Computed values

Within DFT (PBEsol), C2MoTi2 in Cm, #8 is found to have a density of states within about 0.4 eV of the Fermi level of 0.521 states/eV per atom and a highest zone-centre vibration of the computed cell of 701.0 cm⁻¹.
trinickel silicide (Ni3Si) in Pm-3m, #221 was studied in SCAN, where its computed band gap equals 0.0 eV. When it is measured, the band gap is 0 eV (metallic, no gap).
SbTe2 in C2/m, #12 (on the lattice of AsTe2) was studied in hybrid DFT (HSE06), where its density of states within about 0.2 eV of the Fermi level equals 0.364 states/eV per atom.
Within hybrid DFT (HSE06), ordered Sn0.5Ge0.5S2 in Cmmm, #65 is found to have a lowest optical phonon at the zone centre (negative if imaginary) of -117.8 cm⁻¹.
Within DFT (PBEsol), Al2Ga2PSb3 in P3m1, #156 (remark: without LO-TO splitting) is found to have a highest zone-center phonon of 409 cm-1.
Within rVV10, Br6Cu2Mo in R-3, #148 (remark: without LO-TO splitting) is found to have a highest zone-center phonon of 214 cm-1.
Within DFT (PBEsol), Ga3PAsSb in P3m1 is found to have a lowest optical phonon at the zone centre (negative if imaginary) of 45.40 cm⁻¹, a mean lattice thermal conductivity at 300 K of 18.76 W/(m K), a lattice thermal conductivity across the c axis at 300 K of 20.39 W/(m K), a lattice thermal conductivity along the c axis at 300 K of 15.49 W/(m K) and a mean lattice thermal conductivity at 300 K with a single isotope of each element of 19.15 W/(m K).
BaMgCu2P2 in P-3m1 (+0.5% biaxial strain in the (11-20) plane) was studied in DFT (r2SCAN), where its strain normal to the (11-20) plane equals -0.261 %.